First-principles data

Compound, System, Method, Remark, Energy change from the isolated neutral site and gaseous H2S to the final state [eV]
"near-interface oxygen vacancy in a-SiO2/a-InGaZnO4, structural model 2", "5.4 Å into the amorphous SiO2 from interface 1, total charge 0, reaction: Si-Si + H2S → Si-SH + H-Si", r²SCAN+rVV10, one path at one site in one model; an end point may not be fully relaxed; not checked against measurements, 0.18